Simulation summary

[HSE06] Al1 Mn1 Ni1 Ru1 [F-43m], uniaxial [001] strain of +1.5%: lowest optical phonon at the zone centre (negative if imaginary) = 198.7 cm⁻¹
[PBEsol] Hg1 Te2 Zn1 [R3m]: lowest optical phonon at the zone centre (negative if imaginary) = 18.95 cm⁻¹
[PET-OMat-S (machine-learned potential)] Ta5Cr [C2/m], -2% uniaxial strain along [001]: lowest optical phonon at the zone centre (negative if imaginary) = 89.63 cm⁻¹
[LDA] silicon disulfide [P3221], pressurized to 3 GPa: lowest optical phonon at the zone centre (negative if imaginary) = 74.02 cm⁻¹, mean electronic relative permittivity = 7.123, long-wavelength refractive index (mean over directions) = 2.669, birefringence (extraordinary less ordinary index) = 0.192
[PET-MAD-S 1.6 (machine-learned potential)] WPdPt [Cmcm], +2.4% biaxial strain in the (100) plane: lowest optical phonon at the zone centre (negative if imaginary) = 68.82 cm⁻¹
[PBEsol] In4GaAsSb4 [R3m]: lowest optical phonon at the zone centre (negative if imaginary) = 25.65 cm⁻¹
[PET-OMAD-S (machine-learned potential)] InGa3Al2Sb6 [Cm]: lowest optical phonon at the zone centre (negative if imaginary) = 34.26 cm⁻¹
[SevenNet-l3i5 (machine-learned potential)] Hg1 Mn1 Pd1 [P4/nmm] (remark: not the ground state; doubtful: it relaxed to a cell whose proportions differ from the given one's by over 8%): lowest optical phonon at the zone centre (negative if imaginary) = 44.26 cm⁻¹